DFT results

Task: estimate the DFT (r2SCAN) result for PrMg₂Ni (Cmcm).
Answer: enthalpy of formation -0.19 eV atom⁻¹

Q: What does hybrid DFT (HSE06) give for BaAl₂SiS₆ (P1)?
A: The enthalpy of formation is -1.38 eV atom⁻¹.

Task: estimate the DFT (r2SCAN) result for K₂Li₃GaO₄ (Ibam).
Answer: enthalpy of formation -1.94 eV atom⁻¹

In the lab, CaSO4 (anhydrite, Cmcm) shows a formation enthalpy of -1424 kJ/mol (298 K).
Q: What does DFT (r2SCAN) give for CaSO4 (I41/a)?
A: The enthalpy of formation is -2.34 eV atom⁻¹.

Task: estimate the DFT (r2SCAN) result for MgBe2Te3 (Cmc21).
Answer: enthalpy of formation -0.63 eV atom⁻¹

Q: What does r2SCAN+rVV10 give for Ag₂ZnSiTe₄ (I-4)?
A: The enthalpy of formation is -0.20 eV atom⁻¹.

Task: estimate the DFT (r2SCAN) result for VCo₂Pt (R-3m).
Answer: enthalpy of formation -0.21 eV atom⁻¹

Q: What does hybrid DFT (HSE06) give for BaGa₂GeS₆ (P1) (spin-unpolarized)?
A: The enthalpy of formation is -1.05 eV atom⁻¹.

Q: What does DFT (r2SCAN) give for Sr₂BN₂Cl (Pnma)?
A: The enthalpy of formation is -1.71 eV atom⁻¹.

Task: estimate the DFT (r2SCAN) result for RbNiAs (C2/m).
Answer: enthalpy of formation -0.43 eV atom⁻¹

As measured, IrSi (Pnma) has a formation enthalpy of -128 kJ/mol, or -0.661 eV/atom (298 K).
Task: estimate the DFT (r2SCAN) result for IrSi (Pm-3m).
Answer: enthalpy of formation -0.23 eV atom⁻¹

Q: What does r2SCAN+rVV10 give for Na₄AgCl₅ (Immm)?
A: The enthalpy of formation is -1.85 eV atom⁻¹.

Q: What does HSEsol give for Cu₂MnI₄ (I-42m)?
A: The enthalpy of formation is -0.58 eV atom⁻¹.

Q: What does DFT (r2SCAN) give for Fe₄Zn (Fmmm)?
A: The enthalpy of formation is 0.00 eV atom⁻¹.

Task: estimate the DFT (r2SCAN) result for CsTe₂S₄ (P1).
Answer: enthalpy of formation -0.35 eV atom⁻¹

Task: estimate the r2SCAN+U result for MgMnTi₂O₆ (R-3).
Answer: enthalpy of formation -3.04 eV atom⁻¹

Q: What does DFT (r2SCAN) give for Cd₂Zn (P4₂/mnm) (spin-unpolarized)?
A: The enthalpy of formation is 0.21 eV atom⁻¹.

Q: What does r2SCAN+U give for PbTi₂O₆ (C2/m)?
A: The enthalpy of formation is -2.54 eV atom⁻¹.

Task: estimate the DFT (r2SCAN) result for CdAs₂O₆ (P-31m).
Answer: enthalpy of formation -1.41 eV atom⁻¹

When Li3BN2 (phase not stated) is measured, the formation enthalpy is -534.5 kJ/mol, or -0.9233 eV/atom (298 K, oxide melt solution calorimetry).
Q: What does DFT (r2SCAN) give for Li₃BN₂ (I4₁/amd)?
A: The enthalpy of formation is -0.96 eV atom⁻¹.

Task: estimate the hybrid DFT (HSE06) result for K₃VO₄ (Fmm2) (spin-unpolarized).
Answer: enthalpy of formation -2.18 eV atom⁻¹

Q: What does r2SCANh give for AgSbTe (Pnma)?
A: The enthalpy of formation is -0.09 eV atom⁻¹.

Q: What does DFT (r2SCAN) give for TiCoP (Pnma)?
A: The enthalpy of formation is -1.13 eV atom⁻¹.

In experiments on BaAl2O4 (hexagonal, P63), the formation enthalpy is -2324.2 kJ/mol (298 K).
Q: What does DFT (r2SCAN) give for ferroelectric BaAl₂O₄?
A: The enthalpy of formation is -3.33 eV atom⁻¹.

Task: estimate the DFT (PBEsol) result for Th₅Si₆ (Cmmm).
Answer: enthalpy of formation -0.71 eV atom⁻¹

Q: What does DFT (r2SCAN) give for V₃N₂ (Pmn2₁)?
A: The enthalpy of formation is -1.12 eV atom⁻¹.

Task: estimate the DFT (r2SCAN) result for YP₅ (P2₁/m).
Answer: enthalpy of formation -0.66 eV atom⁻¹

Q: What does DFT (r2SCAN) give for Ir₂HfIn (I4/mmm)?
A: The enthalpy of formation is -0.77 eV atom⁻¹.

Task: estimate the hybrid DFT (HSE06) result for RaLa2Sc2O7 (P42/mnm).
Answer: enthalpy of formation -3.49 eV atom⁻¹

Q: What does r2SCAN+rVV10 give for MgHgF₄ (P2₁/c)?
A: The enthalpy of formation is -2.73 eV atom⁻¹.

Task: estimate the DFT (r2SCAN) result for Sr₂IrN₂ (I4/mmm).
Answer: enthalpy of formation -0.71 eV atom⁻¹

Task: estimate the r2SCAN+U result for calcite-type VBO₃.
Answer: enthalpy of formation -2.64 eV atom⁻¹